formula; space group; system; functional; remark; result
cubic diamond (C); -; boron interstitial (B(i)); r2SCAN meta-GGA; "the spin is unsure; a lower state may be missing"; unpaired-spin count for q = +1 0.0
zinc-blende GeSi; F-43m; Zn on Ge's site, ordered model, charge -2, no free-carrier scattering, 1e20 defects/cm³; PBEsol (partly with r2SCAN force constants) + T-matrix and Boltzmann transport; "the same calculation in r2SCAN missed its lab check on dopants that give free carriers; the real, disordered material conducts heat much less well"; "phonon heat conductivity at a temperature of 200 K 110 W/m-K; phonon heat conductivity at a temperature of 400 K 57.8 W/m-K; phonon heat conductivity at a temperature of 600 K 39.2 W/m-K"
bare monoclinic HfO2(-111); -; "surface Hf atom (bonded to 6 O, and to F of the adsorbate; 1.3 Å below the adsorbate-free surface's top heavy atom) beside reacted HF (split into F (on Hf) and H (on O)), coverage 0.76 per nm²"; HSE06 ΔSCF on r2SCAN+rVV10 geometries; "its lab check passed, but had no case like this; other products may be lower; less sure for a transition metal in a compound"; E_B(Hf 4f7/2) − E_B(substrate Hf 4f7/2) -0.03 eV
gaseous C2H4; -; 10 Pa in 100 Pa of N2; unimolecular rate theory on PBE0-D3(BJ); "the same calculation in ωB97M-V missed its lab check on main-group rates; faster routes may be missing"; "log10 of the upper limit to the total single-step unimolecular decomposition rate in s⁻¹ at 100 °C -47.0; log10 of the upper limit to the total single-step unimolecular decomposition rate in s⁻¹ at 200 °C -34.0; log10 of the upper limit to the total single-step unimolecular decomposition rate in s⁻¹ at 300 °C -25.5; log10 of the upper limit to the total single-step unimolecular decomposition rate in s⁻¹ at 400 °C -19.6"